First-principles data

At the ωB97X-D3(BJ) level, the gas-phase ligand exchange Ru(acac)2(CO)2 + BH3 → RuH(acac)(CO)2 + BH2OC(CH3)(CHC(CH3)(O)) (acac: acetylacetonate) shows a d(Ru–H) of the new bond in the first product of 1.54 angstrom, a Ru–H Mayer bond order in the first product (new bond) of 0.95, a charge on Ru in the first product from Hirshfeld population analysis of 0.36 e, a distance between the newly bonded B and O atoms in the second product of 1.53 angstrom, a Mayer bond order of the new B-O bond in the second product of 1.58 and a Hirshfeld charge of the boron atom in the second product of 0.06 e.